DFT results

Zn2TeS (I4/mmm) by r2SCAN+rVV10 -> atomic volume 26.5 Å^3/atom
VTa2O7 (P21/c) by r2SCAN+U+rVV10 -> atomic volume 11.2 Å^3/atom
Mn3O2Te (Ibam) by DFT (r2SCAN) -> atomic volume 16.9 Å^3/atom
Ti3Se (Pm-3n) by DFT (r2SCAN) -> atomic volume 15.7 Å^3/atom
Bi2SnAgRb (Pnma) by r2SCAN+rVV10 -> atomic volume 33.0 Å^3/atom
AuFeZnSe3 (P4/nmm) by r2SCAN+rVV10 -> atomic volume 22.8 Å^3/atom
BaTe3 (P-421m) by DFT (r2SCAN) -> atomic volume 36.2 Å^3/atom
BiIn2O5 (P1) by r2SCAN+rVV10 -> atomic volume 13.5 Å^3/atom